DFT results

[DFT-PBEsol] ZnTe on GaInAs2 at +0.25% strain, cation first: barrier strain magnitude = 2.93 %
[DFT-r2SCAN] TmNi₄B in P6/mmm, no. 191, point defect Hᵢ (remark: 4f moments left out): binding energy of an extra hydrogen atom to the host lattice = 0.20 eV, partial atomic volume of a single added H atom = 2.1 Å3, total magnetic moment of the cell with one extra H atom relative to the pristine cell = 0.00 μB
[r2SCAN+rVV10] tantalum oxide dichloride(010) surface in P2/m, no. 10, atoms: as cut: E_vac − E_VBM (semilocal DFT) = 7.05 eV, semilocal electron affinity χ = E_vac − EC = 5.97 eV
[DFT-r2SCAN] InSb₂O₄Cl in P4/mmm, no. 123: formation enthalpy = -1.5 eV per atom
[DFT-r2SCAN] Li₅NBr₂ in Immm, no. 71: formation enthalpy = -1.1 eV per atom
[DFT-r2SCAN] GaAsO4 in P21/c: net spin moment = 0.0 Bohr magnetons per atom
[r2SCAN+rVV10] BaNiRuAs₂ in P4/nmm, no. 129: cell volume per atom = 21 Å^3/atom
[DFT-r2SCAN] PrNiGe in P4/nmm, no. 129 (remark: 4f levels left out): calculated band gap Eg = 0.0 eV